DFT results

* Ta3W3Mo2 (P-1): HSE06 near-Fermi-level density of states (DOS, window half-width ≈ 0.4 eV) 0.440 states/eV per atom
* PtAgF6 (R-3), neutral missing F atom, supercell size: 32 atoms: HSE06 near-Fermi-level density of states (DOS, window half-width ≈ 0.4 eV) 0.496 states/eV per atom
* ZrVTe4, neutral Zr vacancy in a sheet, 36-atom cell: PBEsol work function Φ 4.92 eV
* Rb2NaP (P6_3/mmc), neutral missing Rb atom, supercell size: 32 atoms: r²SCAN+D4 (remark: doubtful) net spin magnetisation per cell 0.111 μ_B, largest local magnetic moment (spin contribution) 0.104 μ_B
* Fe5Ni6Ge, (001) film, about 10 Å thick (on the ordered crystal's own axes), with Mn for the outermost Fe: r2SCAN work function Φ 4.30 eV
* (100)-oriented RbMgSb surface (P4/nmm), 21.8-Å-thick slab: TM ionization potential 3.42 eV
* (010)-oriented NaMn3O6 surface (C2/m), 12.6-Å-thick slab: r²SCAN+rVV10 largest local magnetic moment (spin contribution) 3.275 μ_B
* CaRuO3 (Pnma): PBEsol net magnetic moment μ 0.21 μ_B/atom